First-principles data

bare NiAl(110), ordered monolayer of the amine C8H19N (R-NH2 → RNH2*, R = octyl)
functional: r2SCAN+rVV10 on rev-vdW-DF2 geometries
remark: not checked against measurements; a small difference, which magnifies errors
differential reaction energy per molecule from 3.46 to 4.33 molecules/nm² (negative = favorable): -1.0 eV

β-Si₃N₄(0001) (NH₂: 6.0 nm⁻², NH: 6.0 nm⁻²), band of the N-H stretch of hydrogen-bonded NH bonded to two Si (one mode per cell) at the reacting site after the step N-H* + SiPh(OMe)3 → N-SiPh(OMe)2* + MeOH, computational cell 1.5 nm² in area
functional: r2SCAN+rVV10
remark: such values missed their lab check in r2SCAN+rVV10; the product may have lower forms; rough for a hydrogen-bonded group
anharmonic frequency (Morse estimate): 3041 cm-1

Si₀.₅Ge₀.₅(100), with OH on each dimer's Si and H on its Ge, on alternate sides of the row, loss peak (mostly the Ge-H stretch of GeH bonded to three Si) in the infrared difference spectrum (after less before, reacting groups only, field normal to the surface, 20 cm-1 line width) of the step O-H* + SiMe3(NMe2) → O-SiMe3* + HNMe2, computational cell 1.2 nm² in area
functional: r2SCAN+rVV10
remark: not checked against measurements; one random arrangement of the alloy; the product may have lower forms
lost infrared intensity, normalised to one cell and quoted for a single line of matching height: 63 km/mol

amorphous-phase Si₄O₅N₂, reaction Si-N + HCl → Si-Cl + H-N of one molecule with one Si-N bond, local geometry of one site selected for a low transition state: Si–N 1.62 Å, Si–N–Si 142°, 4 N nearest neighbours at the attacked Si, 2 Si at the leaving N
functional: r2SCAN+rVV10
remark: this method missed its lab check on reaction energies; a learned potential made the glass; the attacked bond doesn't fully break
reaction Gibbs energy at 25 °C and 1 bar partial pressure of each gas: -0.33 eV
reaction Gibbs energy at 400 °C and 1 bar partial pressure of each gas: 0.27 eV
reaction Gibbs energy at 900 °C and 1 bar partial pressure of each gas: 1.06 eV

a Ge vacancy near the interface of HfO2 on Ge(001), 7.5 Å into the Ge from interface 1, the upper (001) face of Ge against HfO2, at a site bonded to 4 Ge
functional: DFT-HSE06
remark: one site in one model
net spin moment of the cell at charge -1: 1 μB
smallest Ge-Ge interatomic distance across the vacant site (charge state -1): 3.12 Å
maximum on-site spin moment from Hirshfeld partitioning, on Ge, charge state -1: 0.31 μB

reaction Ir(CH2CHCH2)(CO)3(g) + 17/2 O3(g) → Ir(s) + 3 CO2(g) + 3 CO(g) + 17/2 O2(g) + 5/2 H2O(g)
functional: optB88-vdW//rev-vdW-DF2
remark: this method missed its lab check, putting depositions too far uphill
reaction energy (electronic): -27.74 eV
Δ_rG at 200 °C, p_i = 1 bar for every gas: -32.77 eV
Δ_rG at 300 °C, p_i = 1 bar for every gas: -33.82 eV
Δ_rG at 400 °C, p_i = 1 bar for every gas: -34.85 eV

m-hafnium dioxide, Zr_Hf-Oᵢ complex, charge +1, spin 1/2, about C1 symmetry, nucleus: Hf with 8 O at 2.04 to 2.78 Å, 2.78 Å from the atom with the most spin
functional: DFT-HSE06
remark: this charge is never the stable one; the isotropic part lacks core polarization
hafnium-177 hyperfine interaction tensor eigenvalue closest to zero: 2.38 MHz
¹⁷⁷Hf HFC principal value A_ii (second largest in magnitude): 3.29 MHz
¹⁷⁷Hf principal hyperfine coupling constant (largest in magnitude): 8.15 MHz

a-InGaZnO₄ (6.9 OH/nm²), band of the scissor of CH2 bonded to C and Zn (one mode per cell) at the reacting site before the step O-H* + O-ZnEt* → (O)2Zn* + C2H6 (earlier: ZnEt2 binds at O-H and loses Et as C2H6), computational cell 1.2 nm² in area
functional: rev-vdW-DF2
remark: not checked against measurements; one small patch, and a learned potential made the glass
IR intensity per cell with the field normal to the surface: 0.3 km/mol

aqueous cleavage of the Si-O bond of Si(CH(CH3)2)(OH)2-OSiH3 (a cluster model of a low-k film or a silane's monolayer) by water (helped by H3PO4), microsolvated by 3 extra waters, 1 mol/L etchant, associative route
functional: PBE0-D3(BJ)/SMD//B3LYP-D4
remark: this method missed its lab check
Gibbs free energy of the product complex relative to the separated reactants at 25 °C: 30.0 kJ/mol

interfacial Sb in the Cu(111)/N-TiN(111) coincidence interface (N-terminated TiN), area per solute 0.66 nm², supercell with 4:3 surface cells, rotation angle 30°, in-plane strains in TiN of -2.4% and -2.4%
functional: RPBE
remark: not checked against measurements; an idealized interface, with no sites tried inside the TiN
min E_seg vs. substitutional solute in bulk Cu (E_seg < 0: segregation favored): 0.06 eV

tetragonal P42/nmc HfO₂:La (12.5% of cation sites) with compensating vacancies on 3.12% of O sites and the dopants occupying adjacent cation planes in sequence, normal to the a axis of the polar phase, unstrained Hf₂₈La₄O₆₂ supercell
functional: r2SCAN+rVV10
remark: this method missed its lab check; the tetragonal cell is distorted, and is tetragonal only on average
total energy difference with respect to the polar Pca2_1 polymorph: -36.8 meV per formula unit

Ge (Fd-3m), S on Ge's site at the perfect screw dislocation, Burgers vector 1/2⟨110⟩, line along ⟨110⟩, core structure: glide set, reconstructed with a double period, one defect per 16.1 Å of line
functional: HSE06 on r2SCAN geometries
remark: the same calculation in r2SCAN missed its lab check in Si; the clean core has a lower form, which was corrected for; an electronic state is unsure
binding energy to the dislocation (positive = attractive) at a Fermi level 0.17 eV above the VBM: 1.24 eV
binding energy to the dislocation (positive = attractive) at a Fermi level 0.42 eV above the VBM: 1.65 eV

solid In(C8H13O3)3 (C8H13O3 has SMILES CC([O-])=CC(=O)OC(C)(C)C), molecular crystal, space group P21/c, Z = 4 in the primitive cell, hypothetical structure based on the Fe analogue
functional: rev-vdW-DF2
dens.: 1.436 g/cm3
lattice repeat distance along the unique axis: 15.992 Å

cubic yttrium(III) oxide (Ia3̄, #206), Ca_Y-Hf_Y complex, charge state +1, total spin 1/2, Y sites with CN = 6 (avg. Y–O 2.28 Å) and CN = 6 (avg. 2.28 Å), point group ≈ C1
functional: DD-PBE0 on HSE06 geometries
total net spin on calcium atoms: 0.00 electrons
total net spin on hafnium atoms: 0.00 electrons
total net spin on oxygen atoms: 1.02 electrons
total net spin on yttrium atoms: -0.02 electrons

amorphous Si2N2O with 1.7 NH2, 3.4 OH and 3.4 NH per nm², etch step (*NH)2(*O)Si(OH) + HF(g) + H2O(g) → (*NH)(*O)SiF(OH) + *NH2 + H2O(g) (HF breaking the Si-N back bond, with H2O as the proton's relay), at the Si that starts bonded to O at 1.62, O at 1.66, N at 1.70 and N at 1.73 Å, whose 1.73 Å bond breaks, 1.18 nm² cell
functional: rev-vdW-DF2//r2SCAN+rVV10
remark: r2SCAN+rVV10 missed its lab check on barriers; a higher saddle may lie on the way; its edge-sharing tetrahedra may be unusually reactive; one patch of a glass that a learned potential made; one site of one small amorphous model; the surface is metastable, as it has a lower form
activation energy from the adsorbed state: 1.26 eV

alpha-aluminium oxide, Hf_Al-Hᵢ complex, most stable configuration of each charge state
functional: DFT-HSE06
remark: not checked against measurements
P_min (q = 0), lowest principal value of the elastic dipole tensor P_ij (P > 0 for expansion): 12.7 eV
middle principal value of the elastic dipole tensor P_ij at q = 0 (positive = expands the crystal): 24.6 eV
elastic dipole tensor, max. principal value (q = 0, > 0 for expansion): 24.6 eV

Si(001)/SiO₂/Hf₀.₅Zr₀.₅O₂ stack, Hf atom (bonded to 5 O at 1.89 to 2.17 Å; 2.9 Å from the defect's centre; 2.8 Å into the amorphous Hf0.5Zr0.5O2 from the SiO2/Hf0.5Zr0.5O2 interface nearest the channel's lower face) at interstitial H (charge +1; 4.9 Å into the amorphous Hf0.5Zr0.5O2 from the SiO2/Hf0.5Zr0.5O2 interface nearest the channel's upper face) in a stack
functional: HSE06 ΔSCF
remark: atoms' shifts narrowly missed their lab check; one small model of the interface; without the defect, a final state kept from drawing electrons into an empty level; a final state kept from drawing electrons into an empty level; the frozen core made Hf's shifts 21% too large in test molecules
E_B(Hf 4f, with defect) − E_B(Hf 4f, same atom without defect): 0.16 eV

NiF₂(110) slab, reaction Ni* + 2 F* + 2 NH3(g) → Ni vacancy + NiF2(NH3)2(g) at a top Ni atom (originally bonded to 5 F), periodic surface cell, 1.20 nm² in area
functional: HSE06-D3(BJ)//r2SCAN+rVV10
remark: not checked against measurements; a structure isn't fully relaxed; another spin state is close in energy
overall reaction energy per removed atom: 2.94 eV

gas-phase dissociative ionization e⁻ + AsMe2(SiMe3) → AsMe2⁺ + SiMe3 + 2 e⁻
functional: PBE0-D3(BJ)//ωB97X-D3(BJ)
remark: not checked against measurements
thermochemical onset at 0 K: 10.63 eV

bare Co(0001) surface, Cl atom (bonded to Ti, and to Co of the surface; one of 2 alike) of intact adsorbed TiCl4, at a coverage of 1.19/nm²
functional: RPBE ΔSCF on r2SCAN+rVV10 geometries
remark: its lab check passed, but had no case like this
Cl 2p3/2 core-level binding energy relative to E_F (calibrated against one experimental peak): 198.41 eV

an O vacancy with added F near the interface of amorphous La2O3 on amorphous SiO2, 0.5 Å into the amorphous La2O3 from interface 1
functional: DFT-HSE06
remark: one site in one model
net spin moment of the cell at charge +1: 0.00 μB
nearest-neighbour distance of the F atom (F–Si), q = +1: 1.625 Å
intrinsic atomic orbital charge, F atom, q = +1: -0.49 e

gas-phase reaction MoI4 + NH3 → MoI3(NH2) + HI
functional: ωB97M-V//PBE0-D3(BJ)
remark: not checked against measurements
reaction Gibbs energy, Δ_rG, at T = 700 K and p = 1 bar: 29 kJ/mol

ZB indium(III) phosphide, Cd_In-Hᵢ complex, charge 0, C3v symmetry, local vibrational mode: the 3rd highest of 3 found about its light atoms, mostly of atoms other than the defect's H, in a phonon gap
functional: DFT-r2SCAN
fraction of the mode's kinetic energy on a P atom 1.41 Å from the defect's H atom: 0.79
proportion of the vibrational mode's kinetic energy localised on the hydrogen of the defect: 0.02

amorphous Ga-Zn oxide (Ga:Zn = 1:5), hydroxyl's O at an O vacancy holding two H (charge +2)
functional: r2SCAN ΔSCF
remark: a learned potential made the glass; without the cell's charged background, about 0.2 eV higher per unit of positive charge; some sites include a lasting rearrangement of the glass
site-averaged O 1s CLS (7 sites, site BE minus mean O BE in the defect-free film): 1.66 eV
O 1s core-level binding energy shift relative to the O average in the defect-free film (minimum over 7 sites): 1.11 eV
maximum ΔE_B(O 1s) over 7 sites, referenced to the mean for O in the defect-free film: 2.13 eV

amorphous SiO₂ presenting 1.4 free OH per nm², ligand transfer O* + COF2 → O-COF* + F*, which hands F to a top Si atom (originally bonded to 4 O), periodic surface cell, 1.45 nm² in area
functional: ωB97M-V//r2SCAN+rVV10 with a CCSD(T) cluster correction
remark: not checked against measurements; one patch of a glass that a learned potential made; the site is in a strained three-membered ring; the surface is metastable, as it has a lower form
activation energy from the adsorbed state: 1.51 eV
transition-state energy relative to the separated reactants: 1.14 eV
reverse activation energy: 3.40 eV
maximum energy climb along the reaction path, from any state to a later one: 1.51 eV

HfZrO4 (Pc), Sr on Hf's site next to Ta on Hf's site, polar orthorhombic phase, Hf and Zr in alternate (001) planes, charge -2, spin 1/2, about C1 symmetry, nucleus: O with 2 Zr at 2.09 to 2.12 Å, 1 Ta at 2.14 Å and 1 Sr at 2.33 Å, 2.14 Å from the atom with the most spin
functional: r2SCAN on HSE06 geometries
remark: in a test radical the isotropic part was over 25% off the all-electron value
isotropic ¹⁷O HFCC: -1.94 MHz
anisotropic part b of the ¹⁷O hyperfine interaction (A∥ = a_iso + 2b): -3.39 MHz

B-niobia (C2/c, #15), Wᵢ center
functional: DFT-HSE06
remark: a lower state may be missing; a further charge may be stable; this method missed its lab check
lowest thermodynamically stable charge state: 0.00 e

amorphous 10:1:1 indium-gallium-zinc oxide, O atom (of a hydroxyl; neighbours In at 2.14 Å (which has 5 O), In at 2.17 Å (6 O); H at 0.966 Å; 0.97 Å from the defect) at interstitial H (charge +1; as a hydroxyl; nearest metals In at 2.8 Å, Zn at 2.8 Å, In at 2.9 Å, Ga at 3.4 Å and In at 3.7 Å)
functional: r2SCAN ΔSCF
remark: a learned potential made the glass; includes a lasting rearrangement of the glass; without the cell's charged background, about 0.2 eV higher per unit of positive charge
O 1s core-level shift (CLS) from the mean O binding energy in the pristine film: 1.36 eV

the aqueous cleavage of the Si-P bond of Si(OH)3-PH2 (a cluster model of phosphorus-doped silicon) by HF2⁻, 3 further explicit waters, etchant at 1 mol/L, an alternative to the lowest path found, associative path
functional: ωB97M-V/C-PCM//B3LYP-D4
remark: this method missed its lab check
effective activation Gibbs energy at 25 °C (maximum rise above the lowest preceding minimum, reactants included): 48.7 kJ/mol

one Cl atom on free-standing graphene with a divacancy, at the transition state for passing through
functional: HSE06-D3(BJ) on r2SCAN+rVV10 geometries
remark: bonds of the sheet break open
total spin magnetic moment: 1 μB

rhombohedral yttrium oxide fluoride (R3̄m, #166), Ni_Y center
functional: DFT-r2SCAN
distance between Ni and its nearest neighbor O in the +2 charge state: 1.81 Å
Ni dopant offset from the lattice site at q = +2: 0.66 Å
distance between Ni and its nearest neighbor O in the 0 charge state: 1.89 Å
Ni dopant offset from the lattice site at q = 0: 0.55 Å
distance between Ni and its nearest neighbor O in the -1 charge state: 1.99 Å
Ni dopant offset from the lattice site at q = -1: 0.51 Å

monoclinic cobalt monogermanide, single-crystalline, (110) top surface, in-plane current with I ⟂ [001], specularity parameter p = 0 at all surfaces
functional: r2SCAN + a Boltzmann size-effect model
remark: not checked against measurements; its bulk resistivity comes from a calculation that missed its lab check
ρ_film (5 nm, 295 K): 102 μΩ cm
ρ_film (10 nm, 295 K): 74.4 μΩ cm
ρ_film (20 nm, 295 K): 59.4 μΩ cm